{"compound": "Y6S5", "space_group": "C2/m, no. 12", "method": "DFT (r2SCAN)", "average net Bader charge per Y atom [e]": 1.48, "average net Bader charge per S atom [e]": -1.78}
{"compound": "BaCoAs2", "space_group": "Fmm2, no. 42", "method": "DFT (r2SCAN)", "average net Bader charge per Ba atom [e]": 1.28, "average net Bader charge per Co atom [e]": 0.15, "average net Bader charge per As atom [e]": -0.72}
{"compound": "Y3Pd5Si", "space_group": "Imma, no. 74", "method": "DFT (r2SCAN)", "average net Bader charge per Y atom [e]": 1.74, "average net Bader charge per Pd atom [e]": -1.11, "average net Bader charge per Si atom [e]": 0.32}
{"compound": "CaLa3Bi2", "space_group": "P-4m2", "method": "r²SCAN+rVV10", "average net Bader charge per Ca atom [e]": 1.12, "average net Bader charge per La atom [e]": 0.86, "average net Bader charge per Bi atom [e]": -1.86}
{"compound": "MoO3", "space_group": "Pc, no. 7", "method": "r²SCAN+rVV10", "average net Bader charge per Mo atom [e]": 2.88, "average net Bader charge per O atom [e]": -0.96}
{"compound": "LaOsSi", "space_group": "P4/nmm", "method": "DFT (r2SCAN)", "average net Bader charge per La atom [e]": 1.27, "average net Bader charge per Os atom [e]": -1.37, "average net Bader charge per Si atom [e]": 0.09}
{"compound": "AuSbSe3", "space_group": "C2/m, no. 12", "method": "r²SCAN+rVV10", "average net Bader charge per Au atom [e]": 0.16, "average net Bader charge per Sb atom [e]": 1.02, "average net Bader charge per Se atom [e]": -0.39}
{"compound": "Y3Ga3Al", "space_group": "C2/m, no. 12", "method": "DFT (r2SCAN)", "average net Bader charge per Y atom [e]": 1.52, "average net Bader charge per Ga atom [e]": -1.68, "average net Bader charge per Al atom [e]": 0.48}
{"compound": "Ca3Au2Ga7", "space_group": "R-3m", "method": "DFT (r2SCAN)", "average net Bader charge per Ca atom [e]": 1.34, "average net Bader charge per Au atom [e]": -0.95, "average net Bader charge per Ga atom [e]": -0.30}
{"compound": "C2H5N9O", "space_group": "P2_1/c, no. 14", "method": "r²SCAN+rVV10", "average net Bader charge per C atom [e]": 1.65, "average net Bader charge per H atom [e]": 0.60, "average net Bader charge per O atom [e]": -1.26, "average net Bader charge per N atom [e]": -0.56}
{"compound": "CaFeSiO5", "space_group": "C2/c, no. 15", "method": "r²SCAN+U", "average net Bader charge per Ca atom [e]": 1.64, "average net Bader charge per Fe atom [e]": 2.04, "average net Bader charge per Si atom [e]": 3.30, "average net Bader charge per O atom [e]": -1.40}
{"compound": "Ba2NiPt6Si", "space_group": "R-3m, no. 166", "method": "DFT (r2SCAN)", "average net Bader charge per Ba atom [e]": 1.36, "average net Bader charge per Ni atom [e]": 0.11, "average net Bader charge per Pt atom [e]": -0.69, "average net Bader charge per Si atom [e]": 1.30}